rutile tin dioxide, Ir_Sn, charge +1, spin 1, about D2h symmetry, nucleus: Sn with 6 O at 2.06 to 2.08 Å, 5.87 Å from the atom with the most spin, mean of 4 alike | r²SCAN on HSE06 geometries (remark: the isotropic part lacks core polarization) | isotropic ¹¹⁹Sn hyperfine coupling a: 3.08 MHz | axial ¹¹⁹Sn hyperfine coupling b (A∥ = a + 2b): -0.40 MHz